First-principles data

rev-vdW-DF2 on r2SCAN+rVV10 geometries run on amorphous HfO2 network, reaction Hf-O + H2 → Hf-H + H-O of one molecule with one Hf-O bond, site-averaged over 3 representative bonds (remark: barely checked against measurements; a learned potential made the glass; probably about 0.2 eV too low, to judge by coupled cluster on molecules; the search is unsure in glasses with a metal; at some sites the attacked bond doesn't fully break; at some sites a higher saddle may lie on the way) finished: transition-state energy (relative to the free gas and the empty glass) = 2.34 eV
r2SCAN+rVV10 run on amorphous SiO2 surface with an OH density of 4.1 nm⁻², reaction SiMe3(NHSiMe3) → hmds* + H* (by N-H scission, opening one of the surface's Si-O bonds; SiMe3(NHSiMe3) = hexamethyldisilazane), 1.45 nm² supercell (remark: this method missed its lab check on barriers; one patch of a glass that a learned potential made; the slab has a lower form) finished: transition-state energy (relative to the separated reactants) = 0.12 eV